Computed values

trigonal ScGe2SbTe5 in P3m1, trigonal, biaxially strained by +0.75% in the (0001) plane
functional: LDA
calculated smallest valence-to-conduction band gap at the same k-point: 0.437 eV

orthorhombic magnesium scandium tin oxide MgSc2SnO6 in Imm2, orthorhombic
functional: r²SCAN
ΔHf: -2.93 eV/atom